Computed values

Ge₂N₃Na (space group Imm2) was studied in DFT-r2SCAN, where its density equals 4.77 g cm⁻³, its energy relative to competing phases equals 75 meV/atom and its crystal binding energy relative to isolated atoms equals 4.13 eV/atom.

lithium ferrite (space group P6₃mc) was studied in r2SCAN+U, where its density equals 4.77 g cm⁻³ and its energy relative to competing phases equals 34 meV/atom. In the lab, Li0.5Fe2.5O4 (P4332) shows a density of 4.75 g/cm³ (ordered structure, x-ray).

Within DFT-r2SCAN, CuNi₃O₄ (space group Cmmm) is found to have a density of 6.88 g cm⁻³ and a crystal binding energy relative to isolated atoms of 4.68 eV/atom.

Within r2SCAN+rVV10, AgBaSi (space group P-6m2) is found to have a density of 5.48 g cm⁻³, an energy relative to competing phases of 115 meV/atom, a crystal binding energy relative to isolated atoms of 3.73 eV/atom and a density of states at the Fermi level of 0.68 per eV per atom.

Within DFT-r2SCAN, ScOF (space group I41md) is found to have a density of 3.19 g cm⁻³, an energy relative to competing phases of 151 meV/atom and a crystal binding energy relative to isolated atoms of 6.51 eV/atom.

Within DFT-r2SCAN, copper iron sulfide (space group Pna2₁) is found to have a density of 4.22 g cm⁻³, an energy relative to competing phases of 6 meV/atom and a crystal binding energy relative to isolated atoms of 4.15 eV/atom. Measurements on CuFeS2 (tetragonal, I-42d) find a density of 4.2 g/cm³ (298 K).

Br₅HV₃ (space group Cmcm) was studied in r2SCAN+U+rVV10, where its density equals 4.24 g cm⁻³ and its energy relative to competing phases equals 101 meV/atom.

Within DFT-r2SCAN, vanadium monoxide (space group Pm-3m) is found to have a density of 5.62 g cm⁻³, a crystal binding energy relative to isolated atoms of 5.95 eV/atom and a density of states at the Fermi level of 0.488 per eV per atom. In the lab, VO (Fm-3m) shows a density of 5.758 g/cm³ and a cohesive energy of 1195 kJ/mol (heats of formation).

Within DFT-r2SCAN, BaNi₃O₆ (space group P-31m) is found to have a density of 5.30 g cm⁻³, an energy relative to competing phases of 19 meV/atom and a crystal binding energy relative to isolated atoms of 4.80 eV/atom.

BaFe4P12 (space group Im-3) was studied in DFT-PBE, where its density equals 4.97 g cm⁻³, its energy relative to competing phases equals 57 meV/atom, its crystal binding energy relative to isolated atoms equals 4.25 eV/atom and its density of states at the Fermi level equals 0.47 per eV per atom.

α-zinc phosphate was studied in DFT-r2SCAN, where its density equals 3.83 g cm⁻³, its energy relative to competing phases equals -21 meV/atom and its crystal binding energy relative to isolated atoms equals 4.74 eV/atom. Experimentally, it has a density of 3.83 g/cm³ (monoclinic).

Ag₂CsSe₂Tl (space group P4mm) was studied in r2SCAN+rVV10, where its density equals 7.01 g cm⁻³, its energy relative to competing phases equals 15 meV/atom and its crystal binding energy relative to isolated atoms equals 3.05 eV/atom.

Within DFT-r2SCAN, Eu2Ga3Si (space group P6/mmm) is found to have a density of 6.52 g cm⁻³, an energy relative to competing phases of -18 meV/atom, a crystal binding energy relative to isolated atoms of 3.58 eV/atom and a density of states at the Fermi level of 0.62 per eV per atom.

CrO (space group P42/mmc) was studied in r2SCAN+U, where its density equals 4.80 g cm⁻³.

Within r2SCAN+rVV10, CNTaZn (space group P6₃mc) is found to have a density of 9.82 g cm⁻³, an energy relative to competing phases of 333 meV/atom and a crystal binding energy relative to isolated atoms of 6.01 eV/atom.

La₆Si₃Te₁₄ (space group P3) was studied in r2SCAN+rVV10, where its density equals 6.01 g cm⁻³, its energy relative to competing phases equals 62 meV/atom and its crystal binding energy relative to isolated atoms equals 4.49 eV/atom.

Within DFT-r2SCAN, AuCaNa (space group F-43m) is found to have a density of 5.01 g cm⁻³, a crystal binding energy relative to isolated atoms of 2.63 eV/atom and a density of states at the Fermi level of 0.361 per eV per atom.

Within DFT-r2SCAN, K₂O₆OsSb (space group Imma) is found to have a density of 5.67 g cm⁻³, an energy relative to competing phases of 57 meV/atom and a crystal binding energy relative to isolated atoms of 4.52 eV/atom.

Ag₄Li₂O₃ (space group C2/m) was studied in DFT-r2SCAN, where its density equals 6.82 g cm⁻³, its energy relative to competing phases equals 27 meV/atom and its crystal binding energy relative to isolated atoms equals 3.36 eV/atom.

Within DFT-r2SCAN, Ni₄SiZn₃ (space group Im-3m) is found to have a density of 8.39 g cm⁻³, a crystal binding energy relative to isolated atoms of 3.77 eV/atom and a density of states at the Fermi level of 0.544 per eV per atom.

C₉Cl₈Mn₃Na₂ (space group P-3m1) was studied in r2SCAN+rVV10, where its density equals 2.60 g cm⁻³, its energy relative to competing phases equals 32 meV/atom and its crystal binding energy relative to isolated atoms equals 5.25 eV/atom.

Within r2SCAN+U, cesium chromium trichloride (space group C2/c) is found to have a density of 3.36 g cm⁻³ and an energy relative to competing phases of -25 meV/atom.

Within DFT-r2SCAN, CCr₂Si₂U (space group P4/mmm) is found to have a density of 8.35 g cm⁻³, an energy relative to competing phases of -16 meV/atom, a crystal binding energy relative to isolated atoms of 5.26 eV/atom and a density of states at the Fermi level of 0.45 per eV per atom.

Within DFT-PBE, PbICl (space group Pnma) is found to have a density of 5.66 g cm⁻³, an energy relative to competing phases of 32 meV/atom and a crystal binding energy relative to isolated atoms of 2.80 eV/atom.